{"formula": "slab model of the orthorhombic Pca21 Hf0.5Zr0.5O2 (001) surface (free-standing, 6 cation layers)", "case": "polar axis c, Hf and Zr in alternate planes, with 2 H2O taken up on each face and 1 × (H⁺ taken off on the positive face and H⁺ added on the negative face) per 26 Å² cell", "xc": "one-shot HSE06 on r2SCAN+rVV10 orbitals and geometries", "remark": "not checked against measurements", "surface energy (mean of both faces, relative to the crystal and free H2O at 0 K) [J/m2]": -0.1, "energy relative to the bulk monoclinic (P21/c) phase and free H2O at 0 K [meV per cation]": 38.7, "energy of the crystal that it was cut from relative to the bulk monoclinic (P21/c) phase [meV per cation]": 66.7}
{"formula": "freestanding (110)-oriented nonpolar Pbcn ZrO2 thin film with a thickness of 4 cation layers", "case": "indexed on a 5.0 × 5.6 × 5.2 Å cell, bare", "xc": "LDA on r2SCAN+rVV10 geometries", "remark": "not checked against measurements; the Pbcn crystal isn't quite a minimum; it may have no barrier to the lower form; only metastable", "surface energy (mean of both faces) [J/m2]": 1.5, "energy relative to the bulk monoclinic (P21/c) phase [meV per cation]": 642.8, "magnitude of the difference between its faces' vacuum levels [eV]": 0.00}
{"formula": "c-HfO2 (111) slab in vacuum (Fm-3m, 5 cation layers)", "case": "bare, held to its symmetry", "xc": "r2SCAN+rVV10", "remark": "not checked against measurements; keeps its phase only while its symmetry is held", "surface energy (mean of both faces) [J/m2]": 1.3, "energy relative to the bulk monoclinic (P21/c) phase [meV per cation]": 572.4, "energy above the lowest structure found for this film [meV per cation]": 30, "magnitude of the difference between its faces' vacuum levels [eV]": 0.00}
{"formula": "(1 0 0) scandium trialuminide surface", "sg": "Pm-3m, No. 221", "case": "outer planes as cut: Al2/AlSc/Al2/AlSc at depths of 0.0/2.0/4.1/6.1 Å", "xc": "optB88-vdW//rev-vdW-DF2", "remark": "not checked against measurements", "surface energy (at mid-range chemical potentials) [J/m2]": 1.4}
{"formula": "a free-standing (101) film of 6 cation layers cut from rutile (P42/mnm) TiO2", "case": "in-plane lattice relaxed, with areas as cut, bare", "xc": "HSE06 on r2SCAN+rVV10 geometries", "remark": "not checked against measurements", "surface energy (mean of both faces) [J/m2]": 1.1, "magnitude of the difference between its faces' vacuum levels [eV]": 0.00}
{"formula": "WSi2", "sg": "I4/mmm", "case": "(102) surface, outer planes as cut: W/Si/Si/W at depths of 0.0/0.4/0.8/1.2 Å, axes: 3.2 × 3.2 × 7.9 Å", "xc": "r2SCAN+rVV10//rev-vdW-DF2", "remark": "not checked against measurements", "surface energy (at mid-range chemical potentials) [J/m2]": 3.6}
{"formula": "freestanding (001)-oriented film of θ-phase Al2O3 (C2/m, 6 cation layers thick)", "case": "indexed on a 11.8 × 2.9 × 5.6 Å cell, 2×1 cell, with 1 H2O taken up on each face per 34 Å² cell", "xc": "PBEsol on r2SCAN+rVV10 geometries", "remark": "the same calculation in r2SCAN+rVV10 missed its lab check", "surface energy (mean of both faces, relative to the crystal and free H2O at 0 K) [J/m2]": 0.7, "energy change from the bare film (per H2O taken up, negative if favorable) [eV]": -3.541}